Calculated properties

* tetragonal Zr2PdZn [P4/mmm, #123]: DFT-PBEsol ρλ figure of merit for basal-plane transport 12.11 10⁻¹⁶ Ω m², c-axis resistivity–mean free path product 9.040 10⁻¹⁶ Ω m², Poisson's ratio from the Hill-averaged bulk and shear moduli 0.387, vL (polycrystal) 4.670 km/s, shear sound speed (polycrystalline) 2.007 km/s, θD^el 257.9 K